Simulation summary

NbSe2Cl2 [P-1], 2D sheet, 2 layers
functional: r²SCAN+D3(BJ)-ATM
ionization potential (IP): 5.45 eV

(10-10)-oriented Rb2PuCl6 surface [P-3m1], 12.5 Å film
functional: HLE16
ionization potential (IP): 7.64 eV

Bi2SbGaTe6 [Pm], 2D sheet, 2 layers
functional: rVV10
remark: doubtful
ionization potential (IP): 5.14 eV

(11-20)-oriented Sc2GeTe surface [P6_3/mmc], 4.0 Å film
functional: r2SCAN
ionization potential (IP): 5.00 eV

EuAl2Ge2 [P-3m1], (11-20) surface, 4.2 Å film
functional: HSE12
ionization potential (IP): 4.39 eV

ScBi3Se6 [P21/m], (010) surface, 8.0 Å film
functional: HSE06
ionization potential (IP): 5.68 eV

(100)-oriented K2CdGeO4 surface [I-4], 5.9 Å film
functional: vdW-DF2
ionization potential (IP): 4.74 eV

ZrW2O8, As_{O} (1-fold site) in a sheet, 1 in 24
functional: r2SCAN
remark: doubtful
ionization potential (IP): 6.76 eV

(010)-oriented BaLaAgS3 surface [P2_1/m], 4.2 Å film
functional: r2SCAN
ionization potential (IP): 4.44 eV

(010)-oriented GaAl2As2Sb surface [Imm2], 12.4 Å film
functional: HSE06
ionization potential (IP): 5.11 eV

CuGaTe2, (110) film, about 8 Å thick, with S for the outermost Te
functional: PBEsol
ionization potential (IP): 5.04 eV

InSiTe3 [C2/m], sheet, 1 layer
functional: HISS
ionization potential (IP): 5.92 eV

(100)-oriented KTlSe2 surface [I4/mcm], 12.0 Å film
functional: r²SCAN+D3(BJ)-ATM
ionization potential (IP): 5.89 eV

(100)-oriented AuAsO4 surface [I-4], 15.1 Å film
functional: PBEsol+D3(BJ)
ionization potential (IP): 7.73 eV

(10-10)-oriented MgPb3S4 surface [R-3m], 5.8 Å film
functional: PBEsol
ionization potential (IP): 4.65 eV

(100)-oriented Cd2HgTe3 surface [Cmc2_1], 13.8 Å film
functional: r²SCAN+rVV10
ionization potential (IP): 5.39 eV